Simulation summary

* Al<sub>4</sub>AsP<sub>3</sub> (P-43m): PET-MAD-S 1.6 (machine-learned potential) volume 21 Å³/atom
* Sr<sub>2</sub>CrO<sub>4</sub>Cl (Pbcm), neutral C interstitial, 32-atom host supercell, chemical potentials taken from the elemental phases: PBEsol formation energy 4.1 eV